Calculated properties

According to r2SCAN, CsRbCdSnCl6 (R3) has a ⟨ε∞⟩ of 3.519 and a polarization-averaged long-wavelength refractive index of 1.876.

At the PBEsol level, Cd4MgS4Se (R3m) (remark: doubtful) shows a ⟨ε∞⟩ of 6.159 and a polarization-averaged long-wavelength refractive index of 2.482.

At the PBEsol level, Zn₃SSeTe (Imm2, orthorhombic) (remark: doubtful) shows a ⟨ε∞⟩ of 7.682 and a polarization-averaged long-wavelength refractive index of 2.772.

According to PBEsol, AuCsO (Cmcm, orthorhombic) has a ⟨ε∞⟩ of 3.890.